DFT results

We ran ωB97M-V//r²SCAN+rVV10 on the etch step (*Si)SiH(OH)2 + H2O(g) → *SiH + SiH(OH)3(g) (H2O breaking the last Si-Si back bond) on Si(111), with one H on each top Si atom (1.15 nm² cell) (remark: not checked against measurements) and found that its adsorption energy E$_{ads}$ prior to reaction, with negative values for exothermic adsorption is -0.39 eV, its overall reaction energy, separated reactants to separated products is -0.93 eV, its final-state energy before desorption, relative to the separated reactants is -1.16 eV and its desorption energy (E$_{des}$) of the gas-phase product is 0.23 eV.